DFT results

formula, system, method, remark, result
CHC(C)CH(O)CC(a) → CHC(C)CHO(a) + C2(a) on the iridium (100) surface, -, harmonic transition-state theory on rev-vdW-DF2, this method missed its lab check on barriers, "base-10 logarithm of the forward reaction rate constant in s⁻¹ at 200 °C 8.9; base-10 logarithm of the forward reaction rate constant in s⁻¹ at 300 °C 9.7; base-10 logarithm of the forward reaction rate constant in s⁻¹ at 400 °C 10.2; log10 kb (s⁻¹ per site, unit coverages) at 300 °C 5.8"
HCOOH* dissociation to COOH* and H* on the Mo(321) surface at a Cp precoverage of 2.4 nm⁻², cell cross-section 1.67 nm^2, harmonic transition-state theory on r2SCAN+rVV10//rev-vdW-DF2, "the same calculation in rev-vdW-DF2 missed its lab check on clean surfaces' barriers; the layer has a lower arrangement that the search missed; the barrier may be far too high, as the path may not begin at the reactant's lowest pose", "base-10 logarithm of the forward reaction rate constant in s⁻¹ at 200 °C 6.7; base-10 logarithm of the forward reaction rate constant in s⁻¹ at 300 °C 7.8; base-10 logarithm of the forward reaction rate constant in s⁻¹ at 400 °C 8.6; log10 kb (s⁻¹ per site, unit coverages) at 300 °C 4.0"
"loss of one F atom from adsorbed Al(CH₃)₂F to the surface, forming Al(CH₃)₂* and F*, on Al-terminated NiAl(100)", -, harmonic transition-state theory on RPBE//rev-vdW-DF2, -, "base-10 logarithm of the forward reaction rate constant in s⁻¹ at 200 °C 10.0; base-10 logarithm of the forward reaction rate constant in s⁻¹ at 300 °C 10.6; base-10 logarithm of the forward reaction rate constant in s⁻¹ at 400 °C 11.1; log10 kb (s⁻¹ per site, unit coverages) at 300 °C 8.7; log10 γ at 300 °C, γ = reaction probability per gas-surface collision 0.0"
(CH₃)₃CNH₂* dissociation to CH₃C(CH₂)(CH₃)NH₂* and H* on the Rh(111) surface at a Cp precoverage of 1.9 nm⁻², cell cross-section 1.57 nm^2, harmonic transition-state theory on optB88-vdW//rev-vdW-DF2, "the same calculation in rev-vdW-DF2 missed its lab check on clean surfaces' barriers; may be too fast, as any rise to the separated fragments isn't counted", base-10 logarithm of the forward reaction rate constant in s⁻¹ at 200 °C 4.1; base-10 logarithm of the forward reaction rate constant in s⁻¹ at 300 °C 5.5; base-10 logarithm of the forward reaction rate constant in s⁻¹ at 400 °C 6.5
surface reaction Ru(acac)2(CO)₂* -> Ru(acac)(CO)₂* + acac* on the (0001) surface of Ru precovered with 4.4 C₂H₅ per nm², "1.59 nm² cell, acac: acetylacetonate", harmonic transition-state theory on r2SCAN+rVV10//rev-vdW-DF2, "the same calculation in rev-vdW-DF2 missed its lab check on clean surfaces' barriers; the layer rearranges into a higher form than its reference, and a lower one may exist; the search may have missed a lower arrangement of the layer; a lower path may have been missed; may be too fast, as any rise to the separated fragments isn't counted", base-10 logarithm of the forward reaction rate constant in s⁻¹ at 200 °C -3.8; base-10 logarithm of the forward reaction rate constant in s⁻¹ at 300 °C -0.7; base-10 logarithm of the forward reaction rate constant in s⁻¹ at 400 °C 1.6
reaction AlH(N(CH₃)₂)2* ⟶ AlH(N(CH₃)₂)* + N(CH₃)₂* on a RuAl(110) slab terminated by Al and Ru, -, harmonic transition-state theory on optB88-vdW//rev-vdW-DF2, the same calculation in rev-vdW-DF2 missed its lab check on barriers, "base-10 logarithm of the forward reaction rate constant in s⁻¹ at 200 °C 7.3; base-10 logarithm of the forward reaction rate constant in s⁻¹ at 300 °C 8.6; base-10 logarithm of the forward reaction rate constant in s⁻¹ at 400 °C 9.4; log10 kb (s⁻¹ per site, unit coverages) at 300 °C 10.4; log10 γ at 300 °C, γ = reaction probability per gas-surface collision 0.0"